Simulation summary

1. Mn5Si [Cmmm]: OFR2 calculated bandgap 0.00 eV